Calculated properties

Compound; Case; Theory; Shortest C(adsorbate)-Cu(surface) bond length [Å]; Largest change in carbon-carbon bond length on adsorption [Å]; Largest-magnitude change in Si-C bond length on adsorption (signed) [Å]; Largest-magnitude change in C-H bond length on adsorption (signed) [Å]
vinyltrimethylsilane adsorbed on bare Cu(111); molecular adsorbate, areal density 1.14 nm⁻²; r2SCAN+rVV10; 2.12; 0.069; 0.014; 0.013